formula; functional; remark; effective work function [eV]
HfSiO4 covered by crystalline W3TiN4, with 2 O/nm² at the interface; r2SCAN meta-GGA; "a learned potential made the glass; this method failed its lab check"; 4.485